Calculated properties

Compound	System	Theory	Remark	(+3/+2) charge-state transition level above the valence-band edge of β-Ga$_{2}$O$_{3}$ [eV]	(+2/+1) charge-state transition level above the valence-band edge of β-Ga$_{2}$O$_{3}$ [eV]	(+1/0) charge-state transition level above the valence-band edge of β-Ga$_{2}$O$_{3}$ [eV]
W on Ga's site near the interface of amorphous SiO2 on β-Ga2O3(-201)	2.6 Å into the β-Ga2O3 from interface 1	HISS	one site in one model	2.06	3.47	4.54